Formula & Space group & System & Theory & Remark & Result \\
\hline
reaction Ru(hfac)2(CO)2(g) + 11 Zn(C2H5)2(g) → Ru(s) + 11 Zn(g) + 25 C2H4(g) + 6 CO(g) + 12 HF(g) & - & hfac: hexafluoroacetylacetonate & optB88-vdW//rev-vdW-DF2 & this method missed its lab check, putting depositions too far uphill & reaction energy without zero-point or thermal corrections 22.31 eV; Gibbs free energy change at 200 °C for gaseous reactants and products each at 1 bar -7.69 eV; Gibbs free energy change at 300 °C for gaseous reactants and products each at 1 bar -13.47 eV; Gibbs free energy change at 400 °C for gaseous reactants and products each at 1 bar -19.20 eV \\
hydroxylated monoclinic HfO2(-111), with 2.3 terminal OH and 2.3 bridging OH per nm² & - & band of the Hf-O stretch of OH bonded to Hf (one mode per cell) at the reacting site before the step O-H* + TiCl4 → O-TiCl3* + HCl, 1.3 nm² cell & PBEsol & - & mean length of the bonds involved in the stretch 2.049 Å \\
perovskite BaTiO3 with 1 Ca for Ba and 1 Zr for Ti in 8 formula units & - & one quasi-random cell, stress-free, space group R3m, pseudocubic axes a ≤ b ≤ c & LDA & the same calculation in r2SCAN+rVV10 missed its lab check; the cell is polar, so this may be a frozen ferroelectric's response & polar soft-mode frequency ω$_{SM}$ along a 54 cm-1; soft-mode frequency along the b axis 54 cm-1; polar soft-mode frequency ω$_{SM}$ along c 54 cm-1; a-axis soft-mode contribution normalized to the a-axis ionic dielectric constant 0.39; soft-mode share of the b-axis lattice permittivity 0.39; soft-mode fraction of the ionic dielectric tensor component ε$_{ion}$,cc 0.39 \\
Σ5 (001) twist bicrystal of bcc Mo with Sc at the interface & - & on Mo sites, solute coverage 1.01 atoms/nm² & PBEsol + Landauer transport & the same calculation in r2SCAN missed its lab check on pure metals' clean boundaries; may not be converged & Δγ$_{GB}$ (specific resistance change from the clean GB) 0.020 fΩ m²; RA 1.09 fΩ m²; mean electron reflectance 58.1 %; Landauer–Büttiker conductance per unit area 0.5330 ×10¹⁵ S/m² \\
Mo2 N1 & I4$_1$/amd, no. 141 & Cr interstitial defect & r2SCAN & - & partial charge on chromium from Bader analysis 0.36 e; Cr site moment, m(Cr) 0 μ_B; defect relaxation volume 15.4 Å^3; closest Cr-N contact 2.06 Å; closest Cr-Mo contact 2.17 Å \\
NbCl5 adsorbed on Si-terminated NbSi2(10-12) precovered with 9.8 H per nm² & - & 1.53 nm² cell & optB88-vdW//rev-vdW-DF2 & the same calculation in rev-vdW-DF2 missed its lab check on clean surfaces; the surface itself rearranges; the layer rearranges into a higher form than its reference, and a lower one may exist & energy of adsorption (negative = exothermic) -1.46 eV \\
gaseous SiH2(AsH3) & - & name: (arsine)dihydridosilicon & binary-encounter-Bethe (BEB) theory on G0W0 levels//ωB97X-D3(BJ) & not checked against measurements & Maxwellian-averaged ionization rate coefficient at an electron temperature of 2 eV 8.2e-16 m³/s; Maxwellian-averaged ionization rate coefficient at an electron temperature of 3 eV 4.8e-15 m³/s; Maxwellian-averaged ionization rate coefficient at an electron temperature of 5 eV 2.4e-14 m³/s; Maxwellian-averaged ionization rate coefficient at an electron temperature of 10 eV 9.9e-14 m³/s \\
F-43m InSb containing 4.5×10²⁰ cm⁻³ of Ge_Sb defects (3.12% of Sb sites) & - & periodic dopant array, charge state q = 0, cell fixed to the undoped r2SCAN+rVV10 lattice, no SOC & TASK on r2SCAN geometries & not checked against measurements & energy shift of the top of the valence band on doping, with the cores of the host atoms lined up 0.058 eV; unfolded weight at the valence band edge E$_v$ 99 %; germanium character of the valence band edge 2.6 %; conduction-band shift ΔE$_c$ relative to the undoped crystal, aligned at the host cores 0.026 eV; spectral weight P$_{Km}$(k) of the conduction band edge state 100 %; Ge-projected weight of the conduction-band edge 1.9 % \\
O2 Si1 & P3$_1$21, no. 152 & α-quartz polymorph, unconfined uniaxial compression parallel to [0001] & r2SCAN & - & smallest eigenvalue ρv² of the acoustic tensor under 12% compressive strain 1.1 GPa \\
amorphous In-Ga-O with In:Ga = 2:1 & - & Ga atom (bonded to 4 O; 3.62 Å from the defect) at an O vacancy holding one H (charge +1; as H on metal; the missing O was bonded to 4 In; nearest metals In at 2.2 Å, In at 2.2 Å, In at 2.5 Å, In at 2.6 Å and Ga at 3.6 Å) & r2SCAN & not checked against measurements; a learned potential made the glass; without the cell's charged background, about 0.2 eV higher per unit of positive charge; with the core hole its sign may differ & Ga 1s binding energy shift in the initial-state approximation, relative to the Ga mean in the pristine film 0.32 eV; initial-state chemical shift of the Ga 1s XPS binding energy from the same atom's defect-free value 0.10 eV \\
bare tetragonal SrTiO3(001), SrO-ended & - & ordered monolayer of the phosphonic acid C18H39O3P (R-PO(OH)2 → RPO3H* + H*, R = octadecyl, H* on a surface anion), molecules packed at 2.2 per nm², 2 to a cell & optB88-vdW on rev-vdW-DF2 geometries & not checked against measurements; protons moved, so the layer isn't quite the equation's product; includes a rearrangement of the surface & ΔE$_{rxn}$ per molecule (vs uncoated surface + gas, negative if favourable) -5.39 eV \\
NiF$_2$ (bulk) & P42/mnm & etch reaction NiF2(s) + H(Me2amd)(g) → NiF(Me2amd)(g) + HF(g) (Me2amd = N,N'-dimethylacetamidinate) & HSE06-D3(BJ)//r2SCAN+rVV10 & only r2SCAN+rVV10 has a lab check's verdict & energy of the overall reaction per atom removed 2.82 eV \\
Al1 Mo3 & Pm-3n, no. 223 & In diffusion via vacancies, substituting for Mo, as a complex with a vacant Mo site & RPBE on r2SCAN geometries & the same calculation in r2SCAN missed its lab check; an upper bound & diffusion activation energy at constant vacancy concentration 2.29 eV \\
amorphous multicomponent oxide with In, Ga and Zn cations in a mole ratio of 2:1:3 & - & O atom (bonded to 2 Ga and 1 Zn; 3.94 Å from the defect) at an O vacancy holding one H (charge -1; as H on metal; the missing O was bonded to 2 In and 2 Zn; nearest metals Zn at 1.5 Å, In at 1.7 Å, Zn at 2.1 Å, In at 2.5 Å and In at 3.5 Å) & LAK on r2SCAN geometries & such values missed their lab check; a learned potential made the glass; it may ionize in a larger cell; metals trap two of the electrons, and in HSE06 such forms are almost never as stable as charge +1 & C_Q (e²qQ/h) of ¹⁷O 4.93 MHz \\
the gas-phase protolysis BBrF2 + HF → BF3 + HBr & - & - & PW6B95-D3(BJ)//ωB97X-D3(BJ) & the same calculation in ωB97M-V missed its lab check on activation energies & activation enthalpy ΔH‡ at 298 K for the singlet pathway from isolated reactants 34.5 kJ/mol \\
fourth transition state in the aqueous cleavage of the Si-N bond of SiF$_3$-NHSiH$_3$ (a cluster model of silicon nitride) by H$_3$PO$_4$ & - & 4 further explicit waters, etchant at 1 mol/L, associative path; at this point: H transfer & B3LYP-D4/C-PCM & - & Si–N distance to the leaving group 1.955 Å; magnitude of the imaginary vibrational frequency 734 cm-1 \\
adsorbed W monomer on Au(111) stretched biaxially by 3% & - & - & r2SCAN+rVV10 & the adatom is metastable, as it's lower once it enters or rearranges the surface & nearest Au neighbor distance at the minimum-energy binding site 2.51 Å; adatom height at the lowest-energy site, relative to the outermost atom of the clean surface 1.26 Å; Bader charge at the lowest-energy site 0.89 e; absolute Hirshfeld spin moment of the adatom at its most stable site 2.88 μ_B \\
C1 Hf1 & Fm-3m, no. 225 & Fe in solid solution, Δμ$_i$ ≤ 0 and vacancy E$_f$ ≥ 0 as the only bounds on the rich limits, no limits from other compounds & r2SCAN & this method missed its lab check; this route is in doubt & activation energy for Hf-vacancy-mediated diffusion at equilibrium under Hf-rich conditions, referenced to the most stable site 11.57 eV; activation energy for Hf-vacancy-mediated diffusion at equilibrium under C-rich conditions, referenced to the most stable site 10.12 eV \\
gaseous NiH(dmap) & - & name: (1-dimethylamino-2-propoxo)hydridonickel & r2SCAN-D4//ωB97X-D3(BJ) & not checked against measurements; the ion is at best metastable & AIE 7.42 eV \\
ML SnSe$_2$ atop polar ML CuBiP$_2$Se$_6$ & - & √3×√3/1×1 supercell, twist angle 30°, polar layer strained to match, its polarization pointing away from SnSe$_2$, which is on its Cu-free side & optB86b-vdW & not checked against measurements & valence band offset (SnSe$_2$ VBM minus polar-layer VBM) -0.022 eV; E$_{VBM}$(SnSe$_2$) − E$_{vac}$(below the polar layer) -5.643 eV; conduction band offset ΔE$_c$ (SnSe$_2$ minus polar layer) -0.286 eV; conduction band edge E$_c$ of SnSe$_2$ with respect to the vacuum level beneath the polar layer -4.856 eV \\
wurtzite GaN & - & substitutional Li impurity at the Ga site next to a substitutional Al impurity at the Ga site, M$_{tot}$ = 1 μ_B at q = -1, M$_{tot}$ = 0 μ_B at q = -2 & r2SCAN + one-dimensional multiphonon theory with HSE06 coupling & from an extrapolated curve; other routes probably dominate; such values missed their lab check badly, and real capture can be far faster & hole capture cross-section σ$_p$ at 300 K via direct multiphonon emission, defect charge q = -2 before capture 5.3e-16 cm² \\
the intermediate in the aqueous cleavage of the Si-Si bond of SiH2(SiH3)-SiH3 (a cluster model of silicon) by F⁻ & - & no further explicit waters, etchant at 1 mol/L, associative path; at this point: adduct & B3LYP-D4/C-PCM & - & Si-Si bond distance (bond to the leaving group) 2.507 Å; new Si–F bond length 1.796 Å; angle of the new bond relative to the bond to the leaving group 177 ° \\
ligand-dissociation step Ir(CF$_3$C(O)CC(CF$_3$)O)* ⟶ Ir* + CF$_3$C(O)CC(CF$_3$)O* at the Ir(100) surface & - & - & RPBE//rev-vdW-DF2 & - & E$_{TS}$ − E$_{IS}$, with the adsorbed reactant as initial state 0.82 eV \\
adsorbate-free monoclinic WO$_3$(001) surface & - & ordered monolayer of the thiol C6HF5S (R-SH → RS* + H*, R = pentafluorophenyl, H* on a surface anion), molecules packed at 1.84 per nm², 1 to a cell & BEEF-vdW on rev-vdW-DF2 geometries & not checked against measurements; protons moved, so the layer isn't quite the equation's product & ΔE$_{rxn}$ per molecule (vs uncoated surface + gas, negative if favourable) -0.59 eV \\